First-principles data

Formula & Symmetry & Theory & Result \\
\hline
CuScSnTe2Se & Cmcm & r²SCAN & quadrupole coupling size (Sc) 6.11 MHz; highest NQR line (Sc) 1.31 MHz; field gradient Vzz (Sn) 4.13 ×10²¹ V/m²; field gradient's asymmetry (Sn) 0.04; field gradient Vzz (Te) -7.19 ×10²¹ V/m²; field gradient's asymmetry (Te) 0.76 \\
NbCoSi & No. 62 & r²SCAN & quadrupole coupling size (Co) 23.4 MHz; highest NQR line (Co) 5.02 MHz; field gradient Vzz (Si) 1.19 ×10²¹ V/m²; field gradient's asymmetry (Si) 0.69 \\